Simulation summary

## bare Si(100), with buckled dimers (p(2×2)), surface Si atom (bonded to 3 Si, and to C of the adsorbate; 0.2 Å below the adsorbate-free surface's top heavy atom) beside reacted AlMe3 (split into C2H6Al (on Si) and CH3 (on Si)), coverage 0.85 per nm²
r2SCAN+rVV10 results
remark: other products may be lower
shortest Si–Si bond: 2.37 Å
longest Si–Si bond length: 2.41 Å
d(Si–C_ads): 1.88 Å